DFT results

According to MS-PBEl, the (110) surface of RhPtGe (F-43m) (6.1 Å film) (remark: doubtful: it includes the strain energy of another functional's geometry) has an E$_{surf}$ of 1.7 J/m2.
According to r²SCAN, CaP (calcium monophosphide) (P$\bar{6}$2m) has a formation enthalpy of -1.3 eV per atom.
According to r²SCAN, Pt substituting for Ir in Hf2TaIr (P4/mmm) (1 in 8) has a substitution energy E$_{sub}$ of -0.2 eV.
According to PET-OMat-S (machine-learned potential), the Ta-Mo-Ru-Ir compound Ta$_2$Mo$_4$RuIr (Pmmm) has a G$_{VRH}$ of 100.0 GPa, a Young's modulus E in the Hill approximation of 264.1 GPa, a highest zone-center phonon frequency of the computed cell of 267.0 cm^-1, a ν$_H$ of 0.320, an isotropic aggregate V$_P$ of 5.309 km/s and a transverse acoustic velocity v$_T$ in polycrystalline form of 2.729 km/s.